DFT results

We ran r²SCAN on r²SCAN+rVV10 geometries on a C atom (in C8H19HfN2; bonded to 3 H and C; one of 4 alike) of the adsorbed product of the step O-Hf(NEt2)3* → O-Hf(NEt2)(NEtCHMe)* + HNEt2 (earlier: Hf(NEt2)4 binds at O-H and loses NEt2 as HNEt2) on α-cristobalite SiO2(101) with 4.9 single silanols per nm² (coverage 0.61 per nm²) (remark: the product may have lower forms) and found that its Bader effective charge of carbon in the ground state is -0.01 e, its QTAIM charge of C in the presence of the core hole, including the hole's charge is -1.12 e, its gain in QTAIM electron population of the adsorbate due to the core hole (exaggerates the charge transfer) is 0.07 and its peak-to-peak variation of the initial-state carbon 1s shift among like atoms is 0.56 eV. When the reaction Mo(CH2CHCH2)(Cp)* → Mo(Cp)* + CH2CHCH2* on Mo(111) is calculated with RPBE//rev-vdW-DF2 (remark: the barrier may be too low, as DFT didn't follow the whole path), the activation barrier relative to the adsorbed reactant is 0.50 eV.